## KAgTe in Pnma
r²SCAN+rVV10 results
D_calc: 5.36 g/cm³
ΔE vs. competing phases: 12 meV/atom
cohesive energy per atom: 2.93 eV per atom

## Na4Sc3InSi8O24 in P2, neutral oxygen vacancy (V_O), O-rich
DFT (r2SCAN) results
formation energy E_f: 5.22 eV

## tetragonal CuCr2O4 in I4_1/amd
r²SCAN+rVV10 results
G: 75 GPa
elastic modulus (E): 198 GPa

## Cs2BH4 in P2_1/m
r²SCAN+rVV10 results
interlayer sliding barrier: 0.25 meV Å⁻²
interlayer sliding barrier (at the harder gap if there are two): 0.25 meV Å⁻²

## PbBiO(PO4) in P-1
DFT (r2SCAN) results
G: 27 GPa
elastic modulus (E): 67 GPa

## HfMoNi6 in Pmm2
DFT (r2SCAN) results
total magnetic moment per atom: 0.00 μB per atom

## Ba2PbB6O12 in R-3
DFT (r2SCAN) results
ΔHf: -2.68 eV per atom

## ThGe2 in Cmmm
DFT (r2SCAN) results
degree of elongation of the equilibrium particle shape: 1.07
equilibrium morphology flatness: 1.192
fraction of the Wulff shape covered by the predominant {hkl} family: 24 %
weighted surface energy of the Wulff shape: 1.08 J/m²
formation energy of a 5 nm nanoparticle: -0.473 eV per atom
sphericity of the Wulff shape: 0.95